We ran PBEsol on K$_{2}$CdTe$_{2}$ (potassium cadmium telluride) (No. 72) and found that its enthalpy of formation is -0.83 eV per atom.
We ran PET-OMat-S (machine-learned potential) on ordered Mg$_{0.5}$Hg$_{0.25}$Zn$_{0.25}$S (No. 156) and found that its enthalpy of formation is -0.93 eV per atom.